With ωB97M-V/SMD//B3LYP-D4, we obtain for the aqueous-phase attack of H2O on the oxide of SiGe (modeled by the Ge(OH)<sub>3</sub>-OSiH<sub>3</sub> cluster) with rupture of the Ge–O bond (6 additional explicit water molecules, pure water, associative mechanism) (remark: this method missed its lab check) a G(product complex) − G(separated reactants) at 25 °C of 20.5 kJ mol⁻¹.
Calculations on the aqueous oxidation of the Ga-P bond of Ga(OH)2(H2O)-PH2 (a cluster model of GaP) by H2O2 (2 further explicit waters, etchant at 1 mol/L, multistep oxidation) with PBE0-D3(BJ)/SMD//B3LYP-D4 (remark: this method missed its lab check; includes the metal's uptake of water; the metal may hold too few waters) yield a G(product complex) − G(separated reactants) at 25 °C of -340.2 kJ mol⁻¹.
With PBE0-D3(BJ)/SMD//B3LYP-D4, we obtain for the zirconium silicate model compound SiF<sub>3</sub>-OZr(OH)<sub>3</sub> undergoing Si–O rupture through acidic hydrolysis with H<sub>3</sub>O⁺ in aqueous medium (3 additional explicit H₂O, etchant at 1 mol L⁻¹, associative reaction path) (remark: this method missed its lab check; includes the metal's uptake of water; the metal may hold too few waters; forms with a further bridge, which can be much lower, were left out) a G(product complex) − G(separated reactants) at 25 °C of -19.1 kJ mol⁻¹.
With ωB97M-V/C-PCM//B3LYP-D4, we obtain for the aqueous cleavage of the Si-O bond of Si(OH)2F-OSi(OH)3 (a cluster model of SiO2) by water (6 further explicit waters, in pure water, associative path) (remark: this method missed its lab check) a G(product complex) − G(separated reactants) at 25 °C of 16.4 kJ mol⁻¹.
With LC-ωPBE-D3(BJ)/SMD//B3LYP-D4, we obtain for the aqueous cleavage of the Si-P bond of SiH2(OH)-PH2 (a cluster model of phosphorus-doped silicon) by water (helped by NH3) (3 further explicit waters, etchant at 1 mol/L, associative path) (remark: this method missed its lab check) a G(product complex) − G(separated reactants) at 25 °C of -54.9 kJ mol⁻¹.
With PBE0-D3(BJ)/SMD//B3LYP-D4, we obtain for In–O cleavage of [In(OH)<sub>3</sub>-OSi(OH)<sub>3</sub>]⁻(aq) by OH⁻(aq) (In silicate cluster model) (3 more waters included explicitly, 1 mol dm⁻³ etchant, proceeds by hydrolysis) (remark: this method missed its lab check; continuum solvation is poor at so high a charge; includes the metal's uptake of water; the metal may hold too few waters; forms with a further bridge, which can be much lower, were left out) a G(product complex) − G(separated reactants) at 25 °C of 11.2 kJ mol⁻¹.
With r²SCAN-D4/SMD//B3LYP-D4, we obtain for F⁻-induced Si–Ge bond scission in the SiGe model cluster Si(OH)<sub>2</sub>F-GeH<sub>3</sub> in water (3 additional explicit H₂O, etchant at 1 mol L⁻¹, associative reaction path) (remark: this method missed its lab check) a G(product complex) − G(separated reactants) at 25 °C of -93.4 kJ mol⁻¹.
Calculations on the aqueous cleavage of the Y-O bond of Y(OH)2(H2O)-OY(OH)2(H2O) (a cluster model of Y2O3) by OH⁻ (3 further explicit waters, etchant at 1 mol/L, hydrolysis) with ωB97M-V/SMD//B3LYP-D4 (remark: this method missed its lab check; includes the metal's uptake of water; the metal may hold too few waters; forms with a further bridge, which can be much lower, were left out) yield a G(product complex) − G(separated reactants) at 25 °C of -51.2 kJ mol⁻¹.
Calculations on the Si(NHSiH<sub>3</sub>)(NH<sub>2</sub>)<sub>2</sub>-NHSiH<sub>3</sub> + 2 HF reaction in water (Si–N cleavage, silicon nitride cluster model) (associative reaction path, 1 M etchant as a preformed complex, 3 added explicit waters) with ωB97M-V/C-PCM//B3LYP-D4 (remark: this method missed its lab check) yield a G(product complex) − G(separated reactants) at 25 °C of -124.8 kJ mol⁻¹.
Calculations on the aqueous cleavage of the Si-O bond of SiF-O at a corner of the cube Si8O12, whose other corners bear H (a cluster model of SiO2) by HF (3 further explicit waters, etchant at 1 mol/L, associative path) with LC-ωPBE-D3(BJ)/SMD//B3LYP-D4 (remark: this method missed its lab check) yield a G(product complex) − G(separated reactants) at 25 °C of 31.5 kJ mol⁻¹.
With PBE0-D3(BJ)/SMD//B3LYP-D4, we obtain for water attack on cluster-modeled SiCN (SiF<sub>3</sub>-N(CH<sub>3</sub>)<sub>2</sub>) with Si-N bond rupture in aqueous solution (3 additional explicit water molecules, pure water, associative mechanism) (remark: this method missed its lab check) a G(product complex) − G(separated reactants) at 25 °C of -99.1 kJ mol⁻¹.
With ωB97M-V/C-PCM//B3LYP-D4, we obtain for rupture of the Si-N bond of Si(NH<sub>2</sub>)(OH)<sub>2</sub>-NHSiH<sub>3</sub> (cluster model of silicon nitride) in aqueous solution by the anion HO<sub>2</sub>⁻ with its O-O bond kept (3 additional explicit H₂O, etchant at 1 mol L⁻¹, associative reaction path) (remark: this method missed its lab check) a G(product complex) − G(separated reactants) at 25 °C of -27.0 kJ mol⁻¹.
With ωB97M-V/C-PCM//B3LYP-D4, we obtain for the aqueous cleavage of the Al-O bond of Al(OH)2(H2O)-OAl(OH)2(H2O) (a cluster model of Al2O3) by NH3 (3 further explicit waters, etchant at 1 mol/L, a path on which the metal first binds the new group) (remark: this method missed its lab check; includes the metal's uptake of water; the metal may hold too few waters; forms with a further bridge, which can be much lower, were left out) a G(product complex) − G(separated reactants) at 25 °C of -14.2 kJ mol⁻¹.
Calculations on the aqueous cleavage of the Si-O bond of SiF3-OTi(OH)3 (a cluster model of a silicate of Ti) by HF with H3O⁺ (3 further explicit waters, etchant at 1 mol/L, its parts already together, associative path) with ωB97M-V/SMD//B3LYP-D4 (remark: this method missed its lab check; includes the metal's uptake of water; the metal may hold too few waters; forms with a further bridge, which can be much lower, were left out) yield a G(product complex) − G(separated reactants) at 25 °C of -34.1 kJ mol⁻¹.
With ωB97M-V/C-PCM//B3LYP-D4, we obtain for the aqueous cleavage of the In-As bond of In(OH)2(H2O)-AsH2 (a cluster model of InAs) by HF (1 further explicit water, etchant at 1 mol/L, a path on which the metal first binds the new group) (remark: this method missed its lab check; includes the metal's uptake of water; the metal may hold too few waters) a G(product complex) − G(separated reactants) at 25 °C of 25.2 kJ mol⁻¹.